Calculated properties

- Fe2CoPtNi4 (Pmm2), +4.5% uniaxial strain along [010]: DFT-PBEsol electronic density of states near the Fermi level (within about 0.2 eV) 0.696 states/eV per atom, spin polarization near E_F -51.51 %, maximum site-projected spin moment 2.896 μB, E_strain 14.97 meV atom⁻¹, uniaxial stress (tension positive) 9.783 GPa
- fluorite-type LuH2 (Fm-3m): PET-MAD-S 1.6 (machine-learned potential) longitudinal wave speed c_L in a polycrystal 4.685 km/s, shear sound speed (polycrystalline) 3.046 km/s, θ_D from elastic constants 457.4 K; vs expt.: Debye temperature = 361 K
- CuBiS3 (R-3c), at 6 GPa: PET-OMAD-S (machine-learned potential) average volume per atom 17.9 Å^3/atom
- Zr2MoNb2N5 (R3m): r2SCAN+rVV10 (remark: doubtful) electronic density of states near the Fermi level (within about 0.2 eV) 0.458 states/eV per atom